First-principles data

At the PBE+U level, Ca2ZrHfO6 [I4/m] shows a calculated E_gap of 3.93 eV. At the SevenNet-0 (machine-learned potential) level, SrHfTa2O8 [Cm] (-1.5% biaxial strain parallel to (001)) shows an atomic volume of 13.9 A^3/atom. At the LDA level, a sheet of CdSn3O4 (+2% uniaxial strain in its plane, at right angles to a shortest lattice vector, other dimensions held) (remark: doubtful) shows a me* of 2.17 m_e. At the r²SCAN level, Ge3SiO8 [C2] (+1.6% biaxial strain parallel to (010)) shows a me* of 0.52 m_e. According to PBE, GeSi2O6 [C222] (+1.5% uniaxial strain along [010]) has a first-shell O bond distance (max.) of 1.761 Å and an average strain perpendicular to the loading direction of -0.488 %. According to PBEsol, Zn3SSe2 [Immm] has an electronic DOS in a window of about ±0.2 eV centered on the Fermi energy of 0.219 states/eV per atom. At the PET-OMAD-S (machine-learned potential) level, Sr3Ca3Au2ZnHg [Amm2] (ε_biax = +2.4% in the (001) plane, all other strains zero) shows a strain energy per atom of 7.571 meV per atom and a mean in-plane stress σ∥ (positive = tensile) of 1.605 GPa. At the PBEsol level, Co2OS [R-3m] (spins alternating (0001) planes) (remark: doubtful) shows an electronic DOS in a window of about ±0.4 eV centered on the Fermi energy of 1.218 states/eV per atom. According to rSCAN, TiNbN2 [C2/m] has an electronic DOS in a window of about ±0.2 eV centered on the Fermi energy of 0.406 states/eV per atom. At the PBEsol level, AlInN2 [C2/m] shows an average Al-site bond length (6 nearest neighbors) of 2.159 Å. At the MACE-MPA-0 (machine-learned potential) level, Sc2SeTe2 [R-3m] (remark: doubtful: it includes the strain energy of another functional's geometry) shows a formation energy from the elements of -1.33 eV/atom. At the LDA level, MgZn4S5 [R3m] (pressurized to 8 GPa) shows a me* of 0.20 m_e. At the PBE level, hafnia [Pca2_1] (remark: doubtful: it includes the strain energy of another functional's geometry) shows a relative energy E_rel (reference: P21/c structure) of 29.47 meV per atom. At the PBE level, Hf2VC3 [I4/mmm] shows an electronic DOS in a window of about ±0.2 eV centered on the Fermi energy of 0.371 states/eV per atom. According to PBEsol, FePtNi6 [P4/mmm] (+3.6% shear strain between [110] and [001]) has a magnetic moment of 0.86 μB per atom. According to MACE-MPA-0 (machine-learned potential), MgZn3O4 [P3m1] (-3.6% biaxial strain parallel to (11-20)) has a strain energy per atom of 16.14 meV per atom and a mean in-plane stress σ∥ (positive = tensile) of -5.424 GPa.